{"compound": "Rb5AuO2Se", "space_group": "P4/mmm", "method": "DFT-r2SCAN", "formation energy [eV/atom]": -1.19}
{"compound": "Mg3WPd12", "space_group": "P4/mmm", "system": "P = 12 GPa", "method": "DFT-PBEsol", "volume [Å³/atom]": 14.0}
{"compound": "La4IrO7", "space_group": "C2/m", "method": "DFT-r2SCAN", "lattice constant a [Å]": 13.58, "lattice constant b [Å]": 3.948, "lattice constant c [Å]": 9.487, "density [g/cm³]": 7.667, "mean distance to the nearest neighbour [Å]": 2.225, "β of the conventional cell [°]": 132.9}
{"compound": "Pt3Ge", "space_group": "I4/mcm", "system": "P = 9 GPa", "method": "DFT-PBEsol", "remark": "doubtful: the average over energy may be far from the value at the Fermi level itself, and can even change the other way", "density of states within about 0.4 eV of the Fermi level [states/eV per atom]": 0.345}